First-principles data

According to r2SCAN on HSE06 geometries, the Fe–Li complex (Fe_Ga–Li_Ga) in wurtzite gallium nitride (P6_3mc) (charge 0, spin 5/2, about C1 symmetry) (remark: the ground state is unsure; may be spin-contaminated) has a summed spin population Σρ(Fe) of 3.53 electrons, a summed spin population Σρ(Ga) of 0.12 electrons, a summed spin population Σρ(Li) of 0.02 electrons and a summed spin population Σρ(N) of 1.33 electrons.